First-principles data

Crystal	Space group	Case	Functional	Remark	Surface formation energy [J/m2]
(101)-oriented Ni2ZrGe3 surface	I4/mmm	7.7 Å film	r²SCAN	-	1.64
(10-10)-oriented Ga2PtMg6 surface	P-62m	6.7 Å film	PBEsol	-	0.90
(110)-oriented InNbTi2 surface	Fm-3m	11.6 Å film	PET-OMAD-S (machine-learned potential)	-	1.74
(11-20)-oriented Zn2Cu2MgSr surface	P-3m1	6.4 Å film	SevenNet-0 (machine-learned potential)	-	0.69
(101)-oriented Cu3ScY2 surface	P4/mmm	12.7 Å film	HSE06	doubtful: it includes the strain energy of another functional's geometry	1.44
(001)-oriented CuNi2 surface	I4_1/amd	15.7 Å film	EAM (force field)	-	2.84
(010)-oriented PdMgCa surface	Pnma	8.6 Å film	r²SCAN	-	0.93
(11-20)-oriented NbZrHf2N4 surface	R-3m	7.9 Å film	MS-B86bl	doubtful: it includes the strain energy of another functional's geometry	2.58
BaCaCdPAs	Cmc21	(010) surface, 8.6 Å film	SCAN	doubtful: it includes the strain energy of another functional's geometry	0.77
(001)-oriented Cr2V surface	I4/mmm	12.9 Å film	LDA	doubtful: it includes the strain energy of another functional's geometry	4.26
(100)-oriented In2BP3 surface	I-4m2	3.7 Å film	HSE06	doubtful: it includes the strain energy of another functional's geometry	0.45
(001)-oriented Ga2IrSc surface	P2_1/m	14.4 Å film	r²SCAN	-	1.27
(001)-oriented NiIr2Ge4 surface	C2/m	11.1 Å film	HISS	doubtful: it includes the strain energy of another functional's geometry	1.58
(010)-oriented La3NTeSe surface	P2_1/m	8.4 Å film	r²SCAN	-	0.85
YHOSe	P21/m	(100) surface, 10.3 Å film	PBEsol	-	0.51
(101)-oriented Ir2Mo surface	I4_1/amd	7.6 Å film	rev-vdW-DF2	doubtful: it includes the strain energy of another functional's geometry	3.67
(001)-oriented Sn6Co4Y surface	I-42m	4.6 Å film	r²SCAN	-	1.20
(110)-oriented Sn4In2NiSc2 surface	Cmmm	12.4 Å film	r²SCAN	-	0.93
(110)-oriented BSi2P surface	I-42d	15.8 Å film	PBEsol	-	1.85
(110)-oriented Cu2Au3Ge surface	P4/mmm	8.8 Å film	PBEsol	-	1.01
(001)-oriented alpha-cristobalite BeF2 surface	-	8.3 Å film	r²SCAN	-	0.84
(101)-oriented Cu4HfY surface	P4/mmm	9.3 Å film	PET-OMAD-S (machine-learned potential)	-	1.79
(110)-oriented AlIrTcTa surface	F-43m	8.7 Å film	PBEsol	-	2.89
(110)-oriented SnCu2Tl2Se4 surface	Fmm2	4.0 Å film	LDA	doubtful: it includes the strain energy of another functional's geometry	0.34
(110)-oriented CuSc2Y surface	Cmcm	12.7 Å film	PET-OMAD-S (machine-learned potential)	-	1.33
(110)-oriented AlAuTa2 surface	P4mm	4.0 Å film	EAM (force field)	-	1.43
(11-20)-oriented ScO surface	R-3m	9.8 Å film	MACE-MPA-0+D3(BJ) (machine-learned potential)	-	1.07
LuCuIn	P-62m	(10-10) surface, 6.3 Å film	PBEsol	-	1.58
(001)-oriented MnP-type RhGe surface	-	9.7 Å film	MACE-MPA-0 (machine-learned potential)	-	1.43
(10-10)-oriented Au5Y3 surface	P-62m	12.6 Å film	PBEsol	-	1.36
(001)-oriented RhTa surface	Pmma	4.8 Å film	HSE06	doubtful: it includes the strain energy of another functional's geometry	2.30
BaIrO3	P63mc	(11-20) surface, 11.4 Å film	HISS	doubtful: it includes the strain energy of another functional's geometry	0.68